First-principles data

| Formula | Symmetry | System | Method | Remark | Result |
|---|---|---|---|---|---|
| polar orthorhombic Pca2₁ Hf0.5Zr0.5O2 with La on an Hf site paired with a vacant O site at the 180° domain wall on (110) | - | with the tetragonal pattern reversed and the polar layers in register, cations ordered in planes that alternate along c, charge +1, defect at (0, 0, 0) and (0.25, -0.25, -0.25) of the non-polar parent's cell, 3-fold O site, one defect per 74 Å² of wall | LDA on r2SCAN+rVV10 geometries | not checked against measurements; the defect changes its form as the wall passes; uncorrected for its images' field, which can attract the wall | size of its energy difference between the two domains 0.252 eV |
| 2-atom Zn cluster on the Cu(111) surface | - | lowest form found, unreacted with the surface | r2SCAN+rVV10 | this method missed its lab check | binding energy per atom against isolated adatoms (positive if bound) -0.01 eV; energy to detach one atom as an isolated adatom -0.01 eV; energy per atom relative to the bulk metal 0.17 eV; binding energy per atom against free atoms (positive if bound) 1.52 eV |
| molybdenum monocarbide | P-6m2, #187 | bismuth diffusion via vacancies, on C's site, paired with a vacancy of C | PBEsol on r2SCAN geometries | not checked against measurements; activation energies built on it missed their lab check | migration barrier (within the (001) plane) 3.66 eV; upper bound on the migration barrier (in all three dimensions) 4.85 eV; top of the highest hop in which the guest moves (above the lowest guest-vacancy pair) 3.66 eV |
| rutile tin dioxide | - | yttrium substituting for tin, charge +1, spin 1, about C2v symmetry, nucleus: Sn with 6 O at 1.99 to 2.16 Å, 2.16 Å from the atom with the most spin, mean of 2 alike | PBEsol on HSE06 geometries | not a gapped ground state in this method | net spin on the atom (in its Voronoi cell) -0.007 electrons |
| dissociation of adsorbed AlH(CH2CHCH2) into adsorbed AlH and CH2CHCH2 on the Al-terminated NiAl(100) surface | - | - | optB88-vdW//rev-vdW-DF2 | this method puts whole depositions too far uphill | reaction energy (each species adsorbed separately) -0.76 eV |
| amorphous-phase TiSi2O6 | - | reaction Si-O + NH3 → Si-NH2 + H-O of one molecule with one Si-O bond, at one 1.66 Å bond picked for a low transition state, with the attacked Si bonded to 4 O, and the leaving O to 1 Si and 1 Ti at an angle of 142° to the bond | rev-vdW-DF2 on r2SCAN+rVV10 geometries | the same calculation in r2SCAN+rVV10 missed its lab check on reaction energies; a learned potential made the glass; other bonds change too; the search is unsure in glasses with a metal; counted from a lower form of the glass | reaction energy (from the free gas and the empty glass, negative if favourable) -0.11 eV |
| layered hexagonal (held flat) Al0.67Sc0.33N with P on 2.08% of the anion sites | - | stress-free, one quasi-random Al32Sc16PN47 cell | r2SCAN+rVV10 | - | volume per cation site 22.18 Å³; c/a ratio 1.262 |
| clean Cu2O(111) | - | surface Cu atom (bonded to O, and to Cl of the adsorbate; 0.7 Å below the adsorbate-free surface's top heavy atom; Cu-O 1.85 Å, Cu-adsorbate Cl 2.10 Å) beside reacted Si(nPr)Cl3 (split into C3H7Cl2Si (on Cu and O) and Cl (on Cu)), coverage 0.81 per nm² | r2SCAN ΔSCF on r2SCAN+rVV10 geometries | its lab check passed, but had no case like this; another termination may be more stable; the surface is metastable, as it has a lower form; includes a rearrangement of the slab; its calibration, in a metal, may not carry over; other products may be lower; less sure for a transition metal in a compound | core-level Cu 2p3/2 binding energy (from the vacuum level of the adsorbate-free surface, calibrated to one measured line) 937.70 eV |
| amorphous-phase Nb2O5 | - | reaction Nb-O + H2 → Nb-H + H-O of one molecule with one Nb-O bond, at one 3.99 Å bond picked for a low transition state, with the attacked Nb bonded to 6 O, and the leaving O to 2 Nb at angles of 55° and 167° to the bond | r2SCAN on r2SCAN+rVV10 geometries | not checked against measurements; a learned potential made the glass; other bonds change too; the search is unsure in glasses with a metal; counted from a lower form of the glass | energy of the molecule beside the bond before it reacts (relative to the free gas and the empty glass) 0.09 eV |
| Ga2O3 with an amorphous structure | - | Ga atom (bonded to 4 O; to 5 O without the defect; 2.05 Å from the defect) at an O vacancy (charge +2; the missing O was bonded to 3 Ga; nearest metals Ga at 1.6 Å, Ga at 2.1 Å, Ga at 2.2 Å, Ga at 3.1 Å and Ga at 3.3 Å) | r2SCAN meta-GGA | such values missed their lab check; a learned potential made the glass; includes a lasting rearrangement of the glass | quadrupole coupling C_Q of ⁷¹Ga 32.7 MHz; field-gradient asymmetry η 0.30 |
| W/Rh(111) (single adatom, 1.5% biaxial compression) | - | - | RPBE | the same calculation in r2SCAN+rVV10 missed its lab check on metal adatoms | adsorption energy from the free atom (negative if bound) -5.772 eV |
| CH3CH2OH(ads) → CH3CHOH(ads) + H(ads) on Ru(0001) with 1.3 nm⁻² of preadsorbed 2,4-dimethylpentadienyl | - | 1.59 nm² cell, dmpd: 2,4-dimethylpentadienyl | harmonic transition-state theory on optB88-vdW//rev-vdW-DF2 | the same calculation in rev-vdW-DF2 missed its lab check on clean surfaces' barriers; any barrier to entering the layer is left out | log10 of the reaction probability per collision from the gas (300 °C, if the layer doesn't block it) -3.5 |